DFT results

the product complex of the gas-phase protolysis RuF5 + H2O2 → Ru(OOH)F4 + HF, quartet by PBE0-D3(BJ)//ωB97X-D3(BJ) (remark: not checked against measurements) -> relative enthalpy ΔH at 298 K (isolated reactants taken as zero) -116.2 kJ/mol
rutile GeO$_2$, diffusion of Ge-site W via Ge vacancies, path: the lowest for long-range travel along one line, charge -2 by r2SCAN (remark: not checked against measurements) -> lowest principal component of the activation elastic dipole tensor, transition state minus the orientation average of the ground state (positive if the crystal expands) 0.5 eV, middle principal value of the elastic dipole difference between the transition state and the orientational average of the ground state, positive for expansion 7.2 eV, highest principal value of the activation elastic dipole tensor (saddle point minus orientation-averaged ground state, positive for expansion) 28.5 eV
gas-phase dissociative ionization e⁻ + SiCl3(iPr-amd) → SiCl2(iPr-amd)⁺ + Cl + 2 e⁻, iPr-amd: N,N'-diisopropylacetamidinato by B2GP-PLYP-D3(BJ)//ωB97X-D3(BJ) (remark: not checked against measurements) -> thermochemical threshold E$_{th}$(0 K) 9.00 eV
ordered Hf$_{0.5}$Zr$_{0.5}$O$_2$ [Pc, monoclinic], $\mathrm{W_{Hf}}$-$\mathrm{C_{O}}$ associate, polar orthorhombic phase, Hf and Zr in alternate (001) planes, charge 0, on the O site with 2 Hf at 2.04 to 2.13 Å and 1 Zr at 2.17 Å, atom: W with 1 C at 1.78 Å and 6 O at 2.03 to 2.44 Å, part of the defect by PBEsol ΔSCF on r2SCAN geometries (remark: such values missed their lab check, which had only other elements) -> W 4f core-level binding energy shift relative to substitutional W on the Hf site in charge state +2 -2.66 eV
ordinary-density a-SiO$_2$ constructed with a bond-switching algorithm, one NO molecule, at one cell's bottleneck, in a ring of 9 Si and 9 O atoms, centred 2.1 Å from the nearest atom of the undisturbed glass, closest contact N to O 2.42 Å by r2SCAN+rVV10 (remark: the glass is a bond-switching model; the search can miss sites where the gas takes an electron or reacts) -> diffusion jump length λ 6.2 Å, maximum net displacement of a glass atom in the jump over the barrier 0.0 Å, ΔE‡ for that one hop from the shallower to the deeper site (coarser settings) 0.97 eV, saddle-point energy of that single hop relative to its lower-energy endpoint (lower-precision settings) 0.99 eV
(0001) surface of α-Al$_2$O$_3$, hydroxylated with 15.3 bridging OH per nm², reaction O-H* + Al2Cl6 → O-Al2Cl5* + HCl (first ligand exchange), 1.37 nm² cell by r2SCAN+rVV10 (remark: charges from the smooth valence density) -> AIM charge of the reacting H atom in the transition structure 0.42 e, AIM charge of the reacting Al atom in the transition structure 2.46 e
Ni [Fm$\bar{3}$m, cubic], $\mathrm{Br_{i}}$, ferromagnetic, another low site, Br next to 7 Ni, 1.52 Å from the nearest ideal Ni site by RPBE -> lowest of the three local vibrational mode energies of Br (host atoms fixed) 27 meV, intermediate ħω of the three localized Br modes in a rigid host lattice 30 meV, vibrational quantum hν of Br in a rigid host (stiffest of three modes) 31 meV
a-Ga-Zn-O (cation ratio Ga:Zn = 1:5), O atom (neighbours Zn at 1.87 Å (which has 3 O), Zn at 1.93 Å (4 O), Zn at 1.98 Å (4 O), Zn at 2.29 Å (4 O); 2.61 Å from the defect) at interstitial H (charge -1; as H on metal; nearest metals Zn at 1.7 Å, Zn at 1.7 Å, Ga at 2.9 Å, Zn at 3.2 Å and Zn at 3.2 Å) by r2SCAN ΔSCF (remark: not checked against measurements; a learned potential made the glass; usually not the lowest form at this charge; without the cell's charged background, about 0.2 eV higher per unit of positive charge) -> ΔE$_B$(O 1s) with respect to the pristine-film O average -0.32 eV
MgZnO$_2$ in space group Pmc2₁ with 1.56% Cl substitution on the O sublattice, 6.6×10²⁰ cm⁻³, ordered alloy, periodic array of neutral dopants, site beside 2 Mg and 2 Zn, at the undoped r2SCAN lattice, site symmetry m, no spin-orbit coupling by LAK on r2SCAN geometries (remark: the same calculation in HSE06 missed its lab check; another form is close in energy, and other methods may prefer it) -> calculated doping-induced band gap change between the host-like band edges 0.034 eV
monoclinic HfO$_2$, $\mathrm{La_{Hf}}$-$\mathrm{C_{O}}$ associate, charge 0, spin 1/2, on the O site with 4 Hf at a mean 2.20 Å, about C1 symmetry, nucleus: O with 4 Hf at 2.20 to 2.22 Å, 2.7 Å from the atom with the most spin by r2SCAN on HSE06 geometries -> C$_Q$(¹⁷O) 0.68 MHz, Voronoi atomic spin population ρ 0.013 electrons
HfSiO4 [I41/amd], F on O's site next to Y on Hf's site, charge -1, spin 1/2, about Cs symmetry, nucleus: O with 1 Si at 1.63 Å and 2 Hf at 2.10 to 2.16 Å, 1.63 Å from the atom with the most spin by r2SCAN on HSE06 geometries (remark: this charge is never the stable one) -> C$_Q$(¹⁷O) -2.40 MHz, Voronoi atomic spin population ρ 0.071 electrons
the gas-phase protolysis MoO2(acac)2 + CH3CH(CH3)OH → MoO2(CH3CH(CH3)O)(acac) + Hacac, Hacac: acetylacetone (enol), acac: acetylacetonate by transition-state theory with Eckart tunneling on PW6B95-D3(BJ)//ωB97X-D3(BJ) (remark: the same calculation in ωB97M-V missed its lab check on rates; overstated, as the saddle lies below the reactants) -> log₁₀ of the rate coefficient in cm³ molecule⁻¹ s⁻¹ at 100 °C in the high-pressure limit -14.6, log₁₀ of the rate coefficient in cm³ molecule⁻¹ s⁻¹ at 200 °C in the high-pressure limit -14.9, log₁₀ of the rate coefficient in cm³ molecule⁻¹ s⁻¹ at 300 °C in the high-pressure limit -15.1, log₁₀ of the rate coefficient in cm³ molecule⁻¹ s⁻¹ at 400 °C in the high-pressure limit -15.2
third TS of the aqueous Si(GeH$_3$)(OH)$_2$-GeH$_3$ + HF reaction (Si-Ge bond-breaking pathway, cluster model of SiGe), 2 further explicit waters, etchant at 1 mol/L, associative path; at this point: 2 H transfers by B3LYP-D4/C-PCM -> silicon–germanium separation along the bond to the leaving group 4.134 Å, magnitude of the unstable-mode frequency 768 cm⁻¹
Al diffusion along the coincidence interface of Cu(111) with Al-terminated α-Al2O3(0001), matched at 13:4 surface cells, rotated by 13.9°, Al2O3 strained by -4.2% and -4.2% by RPBE (remark: the same calculation in r2SCAN missed its lab check; an idealized interface; the cell's two interfaces act on each other across the thin layer) -> migration energy of the Al interstitial or interstitialcy along [$\bar{1}$01] 1.37 eV, migration energy of the Al interstitial or interstitialcy along [1$\bar{2}$1] 1.37 eV
a rearranged form of bare monoclinic ZrO2(001), after adsorbing 11.2 HCl per nm², 1.07 nm² cell by r2SCAN+rVV10 (remark: a rebuilt layer, which a real surface needn't reach) -> Q$_{Bader}$ (mean, before modification) of surface Zr that ends up bonded to 1 added Cl 2.62 e, mean Bader charge of surface Zr bonded to 1 added Cl, after modification 2.68 e, average initial length of the Zr–O back bonds left unbroken by the modification, for surface Zr atoms that bond to 1 added Cl 2.114 Å, mean bond distance from surface Zr carrying 1 added Cl to its back-bonded O neighbours, intact bonds, after modification 2.143 Å
Si, $\mathrm{Mn_{i}}$-$\mathrm{Au_{Si}}$ associate, charge 0, spin 2, about Cs symmetry, nucleus: Si with 4 Si at 2.33 to 2.36 Å, 4.83 Å from the atom with the most spin, mean of 2 alike by r2SCAN on HSE06 geometries (remark: sensitive to the k-mesh) -> Voronoi atomic spin population ρ 0.023 electrons